Zr6As2N in C2/m, no. 12 by r²SCAN => resistivity times mean free path along worst axis 43.4 ×10⁻¹⁶ Ω m²
Ti8Bi in I4/mmm by r²SCAN => reflectance (450 nm) 50 %, reflectance (550 nm) 49 %, reflectance (633 nm) 56 %, reflectance (650 nm) 58 %
LaRbSiS4 in Pnma, no. 62 by r²SCAN+rVV10 => mean Bader charge (Rb) 0.85 e, mean Bader charge (La) 1.95 e, mean Bader charge (Si) 2.70 e, mean Bader charge (S) -1.38 e
Ti4AuSbN2 in P-6m2 by r²SCAN => formation energy -1.1 eV per atom